| Crystal | Symmetry | Method | Result |
|---|---|---|---|
| rhombohedral Au2AlBi | R-3m | r2SCAN | average partial charge on gold by Bader partitioning -1.23 e; average partial charge on aluminum by Bader partitioning 1.86 e; average partial charge on bismuth by Bader partitioning 0.59 e |
| Ce2TaNbN6 | P21/c | r2SCAN | average partial charge on cerium by Bader partitioning 2.10 e; average partial charge on tantalum by Bader partitioning 2.63 e; average partial charge on niobium by Bader partitioning 2.49 e; average partial charge on nitrogen by Bader partitioning -1.56 e |
| monoclinic TlHg2TcF6 | P2_1/m | r2SCAN+rVV10 | average partial charge on thallium by Bader partitioning 0.88 e; average partial charge on mercury by Bader partitioning 0.41 e; average partial charge on technetium by Bader partitioning 2.42 e; average partial charge on fluorine by Bader partitioning -0.69 e |
| monoclinic Bi2Pd3O8 | C2/m | r2SCAN | average partial charge on bismuth by Bader partitioning 2.00 e; average partial charge on palladium by Bader partitioning 1.34 e; average partial charge on oxygen by Bader partitioning -1.00 e |
| ReOs3 | P63/mmc | r2SCAN | average partial charge on rhenium by Bader partitioning 0.51 e; average partial charge on osmium by Bader partitioning -0.17 e |
| orthorhombic Mo3Rh2Ir3 | Immm | r2SCAN | average partial charge on molybdenum by Bader partitioning 0.94 e; average partial charge on rhodium by Bader partitioning -0.30 e; average partial charge on iridium by Bader partitioning -0.73 e |
| orthorhombic Mg6AgIn5 | Cmmm | r2SCAN | average partial charge on magnesium by Bader partitioning 1.45 e; average partial charge on silver by Bader partitioning -1.48 e; average partial charge on indium by Bader partitioning -1.44 e |
| BaIr2Si2 | I4/mmm | r2SCAN | average partial charge on barium by Bader partitioning 1.30 e; average partial charge on iridium by Bader partitioning -1.51 e; average partial charge on silicon by Bader partitioning 0.86 e |
| monoclinic Ba5Sr | Cm | r2SCAN | average partial charge on barium by Bader partitioning 0.17 e; average partial charge on strontium by Bader partitioning -0.47 e |
| orthorhombic Ca2Ru2Ga | Immm | r2SCAN | average partial charge on calcium by Bader partitioning 1.31 e; average partial charge on ruthenium by Bader partitioning -1.16 e; average partial charge on gallium by Bader partitioning -0.30 e |
| orthorhombic Rb3Ti2Br9 | Cmc2_1 | r2SCAN+U+rVV10 | average partial charge on rubidium by Bader partitioning 0.87 e; average partial charge on titanium by Bader partitioning 1.78 e; average partial charge on bromine by Bader partitioning -0.69 e |
| K6ZnO4 | P63mc | r2SCAN | average partial charge on potassium by Bader partitioning 0.78 e; average partial charge on zinc by Bader partitioning 1.12 e; average partial charge on oxygen by Bader partitioning -1.45 e |
| B2 TiCu | - | r2SCAN | average partial charge on titanium by Bader partitioning 1.23 e; average partial charge on copper by Bader partitioning -1.23 e |
| CoTiTeO6 | P-31c | r2SCAN+U | average partial charge on cobalt by Bader partitioning 1.51 e; average partial charge on titanium by Bader partitioning 2.39 e; average partial charge on tellurium by Bader partitioning 3.43 e; average partial charge on oxygen by Bader partitioning -1.22 e |
| trigonal Sr3Ga3SbSi2O14 | P321 | r2SCAN | average partial charge on strontium by Bader partitioning 1.68 e; average partial charge on gallium by Bader partitioning 1.98 e; average partial charge on antimony by Bader partitioning 3.09 e; average partial charge on silicon by Bader partitioning 3.30 e; average partial charge on oxygen by Bader partitioning -1.48 e |
| tetragonal Pd6BiSe2 | I4mm | r2SCAN | average partial charge on palladium by Bader partitioning -0.06 e; average partial charge on bismuth by Bader partitioning 0.65 e; average partial charge on selenium by Bader partitioning -0.16 e |
| RbAsF6 | R-3 | r2SCAN | average partial charge on rubidium by Bader partitioning 0.95 e; average partial charge on arsenic by Bader partitioning 3.27 e; average partial charge on fluorine by Bader partitioning -0.70 e |
| triclinic C7H7NO3 | P-1 | r2SCAN+rVV10 | average partial charge on carbon by Bader partitioning 0.55 e; average partial charge on hydrogen by Bader partitioning 0.16 e; average partial charge on oxygen by Bader partitioning -1.20 e; average partial charge on nitrogen by Bader partitioning -1.35 e |
| V4CoAuC2 | P-6m2 | r2SCAN | average partial charge on vanadium by Bader partitioning 1.27 e; average partial charge on cobalt by Bader partitioning -0.68 e; average partial charge on gold by Bader partitioning -0.83 e; average partial charge on carbon by Bader partitioning -1.78 e |
| monoclinic Tl3Y2BiSe6 | C2/m | r2SCAN+rVV10 | average partial charge on thallium by Bader partitioning 0.57 e; average partial charge on yttrium by Bader partitioning 1.95 e; average partial charge on bismuth by Bader partitioning 1.17 e; average partial charge on selenium by Bader partitioning -1.13 e |
| tetragonal Fe5IrSi2 | P-4m2 | r2SCAN | average partial charge on iron by Bader partitioning 0.18 e; average partial charge on iridium by Bader partitioning -1.48 e; average partial charge on silicon by Bader partitioning 0.28 e |
| tetragonal ordered SrNi2Sn0.5Ge1.5 | P-4m2 | r2SCAN | average partial charge on strontium by Bader partitioning 1.36 e; average partial charge on nickel by Bader partitioning -0.40 e; average partial charge on tin by Bader partitioning 0.08 e; average partial charge on germanium by Bader partitioning -0.39 e |
| TaI4 | C2/m | r2SCAN+rVV10 | average partial charge on tantalum by Bader partitioning 1.64 e; average partial charge on iodine by Bader partitioning -0.41 e |
| tetragonal CaMg2AsN | P4/mmm | r2SCAN | average partial charge on calcium by Bader partitioning 1.39 e; average partial charge on magnesium by Bader partitioning 1.64 e; average partial charge on arsenic by Bader partitioning -2.26 e; average partial charge on nitrogen by Bader partitioning -2.41 e |
| monoclinic Ca2Ir2Ga3Sn | Cm | r2SCAN | average partial charge on calcium by Bader partitioning 1.40 e; average partial charge on iridium by Bader partitioning -1.62 e; average partial charge on gallium by Bader partitioning 0.13 e; average partial charge on tin by Bader partitioning 0.07 e |
| AuSb(PO4)2 | C2/m | r2SCAN | average partial charge on gold by Bader partitioning 0.61 e; average partial charge on antimony by Bader partitioning 3.29 e; average partial charge on phosphorus by Bader partitioning 3.90 e; average partial charge on oxygen by Bader partitioning -1.46 e |
| monoclinic C12H6N4O2Zn | Pc | r2SCAN+rVV10 | average partial charge on zinc by Bader partitioning 1.34 e; average partial charge on carbon by Bader partitioning 0.22 e; average partial charge on oxygen by Bader partitioning -1.26 e; average partial charge on nitrogen by Bader partitioning -0.47 e; average partial charge on hydrogen by Bader partitioning 0.08 e |
| tetragonal CuAgAl2 | P4/mmm | r2SCAN | average partial charge on copper by Bader partitioning -1.30 e; average partial charge on silver by Bader partitioning -0.60 e; average partial charge on aluminum by Bader partitioning 0.95 e |
| CaMnBr4 | C2/m | r2SCAN+U+rVV10 | average partial charge on calcium by Bader partitioning 1.55 e; average partial charge on manganese by Bader partitioning 1.36 e; average partial charge on bromine by Bader partitioning -0.73 e |
| tetragonal Na4CdTl3 | P-4m2 | r2SCAN | average partial charge on sodium by Bader partitioning 0.77 e; average partial charge on cadmium by Bader partitioning -0.59 e; average partial charge on thallium by Bader partitioning -0.83 e |
| orthorhombic Ca3Ni4As4 | Pmmm | r2SCAN | average partial charge on calcium by Bader partitioning 1.41 e; average partial charge on nickel by Bader partitioning -0.20 e; average partial charge on arsenic by Bader partitioning -0.85 e |
| hexagonal MgRuP | P-62m | r2SCAN | average partial charge on magnesium by Bader partitioning 1.66 e; average partial charge on ruthenium by Bader partitioning -0.50 e; average partial charge on phosphorus by Bader partitioning -1.16 e |